Si_Ta substitutional defect in amorphous Ta39Al14N47, sample mean, one value per site; PBEsol on r2SCAN geometries (remark: not checked against measurements; a learned potential made the glass; some hops don't start from their lowest state; only 2 sites gave a value; sites were chosen for an easy hop of the host's atom); binding energy to a neighbouring Ta vacancy (positive if they attract): 0.17 eV; activation energy of the vacancy hop relative to Ta's own (barrier difference less binding): -0.61 eV
Nb_Ta substitutional defect in amorphous Cu50Ta50, sample mean, one value per site; PBEsol on r2SCAN geometries (remark: not checked against measurements; a learned potential made the glass; only 2 sites gave a value; sites were chosen for an easy hop of the host's atom); binding energy to a neighbouring Ta vacancy (positive if they attract): 0.00 eV; barrier to hop into a neighbouring Ta vacancy: 0.31 eV
Si_Ta substitutional defect in amorphous Ni50Ta50, sample mean, one value per site; PBEsol on r2SCAN geometries (remark: not checked against measurements; a learned potential made the glass; some hops differ from the host atom's; only 2 sites gave a value; sites were chosen for an easy hop of the host's atom); binding energy to a neighbouring Ta vacancy (positive if they attract): -0.16 eV
Mg on Ta's site in amorphous Ta40W35Si25, mean over sites; RPBE on r2SCAN geometries (remark: not checked against measurements; a learned potential made the glass; only 1 site gave a value; sites were chosen for an easy hop of the host's atom); binding energy to a neighbouring Ta vacancy (positive if they attract): 0.29 eV; barrier to hop into a neighbouring Ta vacancy: 0.15 eV; activation energy of the vacancy hop relative to Ta's own (barrier difference less binding): -1.39 eV
Ta-site V in amorphous Ta50N32O18, sample mean, one value per site; r2SCAN (remark: not checked against measurements; a learned potential made the glass; sites were chosen for an easy hop of the host's atom); binding energy to a neighbouring Ta vacancy (positive if they attract): -0.26 eV; activation energy of the vacancy hop relative to Ta's own (barrier difference less binding): -0.20 eV
Y_Ta substitutional defect in amorphous Ta39Al14N47, sample mean, one value per site; RPBE on r2SCAN geometries (remark: not checked against measurements; a learned potential made the glass; some hops don't start from their lowest state; sites were chosen for an easy hop of the host's atom); binding energy to a neighbouring Ta vacancy (positive if they attract): 0.30 eV; barrier to hop into a neighbouring Ta vacancy: 0.79 eV; activation energy of the vacancy hop relative to Ta's own (barrier difference less binding): -1.19 eV
B_Ta substitutional defect in amorphous Ta4N5, sample mean, one value per site; PBEsol on r2SCAN geometries (remark: not checked against measurements; a learned potential made the glass; some hops differ from the host atom's; only 1 site gave a value; sites were chosen for an easy hop of the host's atom); binding energy to a neighbouring Ta vacancy (positive if they attract): 0.33 eV; activation energy of the vacancy hop relative to Ta's own (barrier difference less binding): -0.40 eV